[r²SCAN+rVV10//rev-vdW-DF2] an adlayer of NH3 on Al-terminated γ-TiAl(110), 1.37 nm² cell (remark: not checked against measurements; the slab's lower magnetic state isn't used): average adsorption energy per adsorbate at a coverage of 0.7 nm⁻² (negative if bound) = -0.99 eV, average adsorption energy per adsorbate at a coverage of 2.9 nm⁻² (negative if bound) = -0.81 eV, average adsorption energy per adsorbate at a coverage of 4.4 nm⁻² (negative if bound) = -0.67 eV, average adsorption energy per adsorbate at a coverage of 5.8 nm⁻² (negative if bound) = -0.55 eV
[RPBE//rev-vdW-DF2] NH3 overlayer on W(110), cell cross-section 1.14 nm^2: average adsorption energy per adsorbate at a coverage of 0.9 nm⁻² (negative if bound) = -0.76 eV, average adsorption energy per adsorbate at a coverage of 3.5 nm⁻² (negative if bound) = -0.59 eV, average adsorption energy per adsorbate at a coverage of 5.3 nm⁻² (negative if bound) = -0.39 eV, average adsorption energy per adsorbate at a coverage of 7.0 nm⁻² (negative if bound) = -0.23 eV
[r²SCAN+rVV10//rev-vdW-DF2] overlayer of NO species on the NiSi(010) slab terminated by both Ni and Si atoms (bulk axes b < a < c), cell cross-section 1.16 nm^2 (remark: not checked against measurements; the surface itself rearranges): average adsorption energy per adsorbate at a coverage of 8.7 nm⁻² (negative if bound) = -1.97 eV, average adsorption energy per adsorbate at a coverage of 10.4 nm⁻² (negative if bound) = -1.82 eV
[RPBE//rev-vdW-DF2] cycloocta-1,5-diene adlayer on Pt(111), 1.69 nm² cell, cod: 1,5-cyclooctadiene (remark: not checked against measurements; a forced packing, past saturation): average adsorption energy per adsorbate at a coverage of 3.5 nm⁻² (negative if bound) = 0.59 eV, average adsorption energy per adsorbate at a coverage of 4.1 nm⁻² (negative if bound) = 1.54 eV